Computed values

| Formula | Space group | Functional | Result |
|---|---|---|---|
| S2Se3TeY6 | C2/m | r²SCAN | CIELAB lightness L* 78; CIELAB a* 0.00; color parameter b* 34; chroma (C*ab) 34 |
| Rb2MgHf2O6 | R-3 | r²SCAN | mh* (ab plane) 2.8 m₀; c-axis hole mass mh,c 7.6 m₀ |